{"compound": "amorphous-phase Ga2O3", "system": "Ga atom (neighbours O at 1.82, 1.85 and 1.93 Å; nearest metal Ga at 2.61 Å; 3.27 Å from the defect) with the most spin in its sphere at an O vacancy holding one H (charge 0; as H on metal; the missing O was bonded to 3 Ga; nearest metals Ga at 1.5 Å, Ga at 2.0 Å, Ga at 3.0 Å, Ga at 3.2 Å and Ga at 3.3 Å)", "method": "HSE06 on r2SCAN geometries", "remark": "a learned potential made the glass; this form is never the stable one in HSE06", "s-channel spin population in the atom's projector augmented-wave sphere [electrons]": 0.107, "p-electron spin moment of the atom within its PAW sphere [electrons]": 0.102, "d-orbital spin population in the atom's PAW sphere [electrons]": 0.016}
{"compound": "reaction Ru(PhEt)* + O* → Ru(cyclo[C(CHCH3)CHCHCHCHCH])* + OH* on Ru(10-11)", "system": "PhEt: ethylbenzene", "method": "harmonic transition-state theory on rev-vdW-DF2", "remark": "this method missed its lab check on barriers; an adsorbate's ring lies on the surface, and has nearly left its metal; the barrier may be too low, as DFT didn't follow the whole path", "log10(k_rev/s⁻¹) at 300 °C, per site at unit coverages": 0.6}